Simulation summary

Formula	Method	Remark	Log10 of the high-pressure rate constant in s⁻¹ (200 °C)	Log10 of the high-pressure rate constant in s⁻¹ (300 °C)	Log10 of the high-pressure rate constant in s⁻¹ (400 °C)
gas-phase reaction GaH2(iPr) → GaH3 + propene	transition-state theory on ωB97M-V//PBE0-D3(BJ)	not checked against measurements	-2.4	0.3	2.2
gas-phase reaction SnH3(vinyl) → SnH4 + C2H2	transition-state theory on ωB97M(2)//PBE0-D3(BJ)	not checked against measurements	-26.0	-19.0	-14.0
gas-phase reaction TiCl3(O2CH) → TiHCl3 + CO2	transition-state theory on PBE0-D3(BJ)	not checked against measurements	-3.3	-0.4	1.7
the gas-phase reaction Mo(OiPr)6 → Mo(OH)(OiPr)5 + propene	transition-state theory on r2SCAN-D4//PBE0-D3(BJ)	not checked against measurements	-10.6	-6.3	-3.3
the gas-phase reaction Ga(OtBu)3 → Ga(OH)(OtBu)2 + Me2C=CH2	transition-state theory on r2SCAN-D4//PBE0-D3(BJ)	not checked against measurements	-9.9	-5.6	-2.5
the gas-phase reaction GaH2Me → GaH + CH4	transition-state theory on CCSD(T)//PBE0-D3(BJ)	not checked against measurements	-15.1	-9.9	-6.3
gas-phase reaction BeEt2 → BeHEt + C2H4	transition-state theory on r2SCAN-D4//PBE0-D3(BJ)	not checked against measurements; the saddle lies below the separated products	-0.4	1.9	3.5
the gas-phase reaction AlH2(NHtBu) → AlH2(NH2) + Me2C=CH2	transition-state theory on ωB97M-V//PBE0-D3(BJ)	not checked against measurements	-21.0	-14.9	-10.7
gas-phase reaction SbH2(OSiMe3) → SbH + SiMe3(OH)	transition-state theory on ωB97M(2)//PBE0-D3(BJ)	not checked against measurements; the products need a change of spin	-9.6	-5.6	-2.7
gas-phase reaction NbH(NMe2)4 → Nb(NMe2)3 + HNMe2	transition-state theory on r2SCAN-D4//PBE0-D3(BJ)	not checked against measurements; the saddle lies below the separated products; the products need a change of spin	-3.8	-0.9	1.2
gas-phase reaction TeH(NEtMe) → Te + HNEtMe	transition-state theory on ωB97M(2)//PBE0-D3(BJ)	not checked against measurements; the products need a change of spin	-2.1	0.5	2.4
gas-phase reaction Ti(C5Me5)Et3 → Ti(C5Me5)HEt2 + C2H4	transition-state theory on PBE0-D3(BJ)	not checked against measurements	-3.4	-0.5	1.5
the gas-phase reaction Zn(NEt2)2 → Zn(NHEt)(NEt2) + C2H4	transition-state theory on ωB97M-V//PBE0-D3(BJ)	not checked against measurements	-15.8	-10.6	-6.9
gas-phase reaction Zr(NHEt)(NMe2)3 → ZrH(NMe2)3 + HN=CHMe	transition-state theory on ωB97M(2)//PBE0-D3(BJ)	not checked against measurements; the saddle lies below the separated products	-5.6	-2.4	-0.1
the gas-phase reaction AsH2(OH) → AsH + H2O	transition-state theory on ωB97M(2)//PBE0-D3(BJ)	not checked against measurements; the products need a change of spin	-11.0	-6.7	-3.6
gas-phase reaction GeH3(tBu) → GeH2 + isobutane	transition-state theory on PBE0-D3(BJ)	not checked against measurements	-12.1	-7.5	-4.3